DFT results

According to DFT-r2SCAN, tetragonal MgN4Zr3 (I4/mmm) has a density of 6.30 g/cm^3, a decomposition energy (negative if stable) of 14 meV atom⁻¹, a crystal binding energy relative to isolated atoms of 6.54 eV per atom and a total DOS at the Fermi energy of 0.22 per eV per atom. At the DFT-r2SCAN level, monoclinic GeNb3V2 (C2) shows a density of 7.91 g/cm^3, a decomposition energy (negative if stable) of 30 meV atom⁻¹, a crystal binding energy relative to isolated atoms of 5.68 eV per atom and a total DOS at the Fermi energy of 0.97 per eV per atom.